Ti3Ni4As4 (I-42m), neutral He interstitial, 33-atom cell / DFT (r2SCAN) / greatest distance moved by any host atom: 0.041 Å
K4MgCdSn2 (P-6m2) / DFT (PBEsol) / lowest ω_opt(Γ) (< 0 if imaginary): 34.19 1/cm
Pt₃Zr₂S₅Se₅ (P3m1), As at the Se position (site 5 of 5), 1 in 15 / r2SCAN+D3(BJ) / lattice parameter along the a axis: 3.671 Å / c: 27.36 Å / mean dopant–neighbour distance over the 3 closest atoms: 2.674 Å / change in cell volume per atom: -1.850 %
MoTaSe₃Te (Cm), two-dimensional structure, 2 layers / HSE06+D3(BJ) (remark: doubtful) / calculated band gap: 0.25 eV
PtCaGe(101̄0) slab (P6̄2m), 6.1 Å film / hybrid DFT (HSE06) / calculated band gap: 0.00 eV
MoRu3 (P63/mmc) / DFT (PBEsol) / incompressibility: 328 GPa
Ni₂Ta₂GeSi (Pmc2₁), As at the Si position, 1 in 4 / DFT (r2SCAN) / energy of substitution: 0.64 eV
AlIn₃P₂As₂ (Cmm2) / DFT (r2SCAN) / formation energy from the elements: -0.44 eV atom⁻¹
YLaBC₂ (I4mm) / PET-OMat-S (machine-learned potential) / incompressibility: 104 GPa
PbHfSr₂O₆ (P2₁/c), Cl at the O position (site 2 of 3), 1 in 24 / hybrid DFT (HSE06) / calculated largest gap near E_F: 2.419 eV / calculated energy gap between occupied and unoccupied states: 0.000 eV
ScSrAs(100) slab (P4/nmm), 14.9 Å film / r2SCAN+D3(BJ)-ATM / E_vac − E_F: 3.18 eV
D022 titanium trialuminide, Bi at the Al position (site 2 of 2), 1 in 27 / vdW-DF3-opt1 / mean density of states in a window of roughly ±0.4 eV centred on E_F: 0.406 states/eV per atom
SnCsS₃(110) slab (P1̄), 14.4 Å film / SevenNet-l3i5+D3(BJ) (machine-learned potential) / surface energy: 0.25 J m-2
SnTi₂HfS₈ (P2/m), neutral vacancy on the S sublattice (next to 2 Sn and 1 Ti), 24-atom cell, from the pure elements / MACE-MPA-0+D3(BJ) (machine-learned potential) / E_f: 1.57 eV
NiRh₃(111) slab (Pm3̄m), 4.3 Å film / DFT (PBEsol) / spin polarisation in the vicinity of the Fermi level: -3.90 % / maximum site-projected spin moment: 0.784 μ_B
W₄NbCN₄ (P3m1), As at the N position (site 2 of 4), 1 in 16 / hybrid DFT (HSE06) / energy of substitution: 2.30 eV
VZr₃S₈ (R3̄m), two-dimensional structure, 1 layer / HSE06+D3(BJ) (remark: doubtful: it includes the strain energy of another functional's geometry) / formation energy from the elements: -1.49 eV atom⁻¹
TiAl3N4 (I4/mmm), neutral Al-on-Ti antisite, 40-atom cell, from the pure elements / DFT (LDA) (remark: doubtful: it includes the strain energy of another functional's geometry) / E_f: 0.16 eV
Ag₃Rb₂CsAsP (R3m) / PBEsol+D3(BJ) (remark: doubtful: it includes the strain energy of another functional's geometry) / E_mix (ref. CsRb₂Ag₃As₂ and CsRb₂Ag₃P₂, both R3̄m): -0.513 meV per atom
platinum disulphide, neutral Pt antisite on the S site in a sheet, 36-atom cell / revTPSS (remark: doubtful) / EA: 4.37 eV
HfTiMoCu (P4mm), neutral Mo vacancy, 32-atom cell / DFT (PBEsol) / mean density of states in a window of roughly ±0.4 eV centred on E_F: 0.946 states/eV per atom
Tl₂Li₄ICl₅ (I4̄2m) / DFT (LDA) / V/N: 22.8 Å³ per atom
InCuAu(001) slab (I4/mmm), 6.8 Å film / hybrid DFT (HSE06) (remark: doubtful: it includes the strain energy of another functional's geometry) / surface energy: 0.74 J m-2
ilmenite-type zinc metagermanate, Zr at the Zn position, 1 in 8 / DFT (PBEsol) / energy of substitution: -2.27 eV